Calculated properties

Formula, Symmetry, System, Theory, Result
ScNi2Cd, "Fm-3m, #225", in the ScPd2Cd lattice, WC, magnetic moment per atom 0.00 μB/atom
YCo2In, "P63/mmc, #194", -, DFT (PBEsol), calculated bandgap 0.00 eV
ScZn5, "P6/mmm, #191", -, MACE-MPA-0 (machine-learned potential), mean atomic volume 16.0 Å^3/atom
IrPt5, "C2/m, #12", under 8 GPa pressure, OFR2, calculated bandgap 0.00 eV